First-principles data

[optB88-vdW] MgAlSiN3 in P21 (remark: doubtful: it includes the strain energy of another functional's geometry): energy of formation = -1.51 eV/atom
[PET-OMat-S (machine-learned potential)] Al3B4N7 in No. 160: energy of formation = -0.98 eV/atom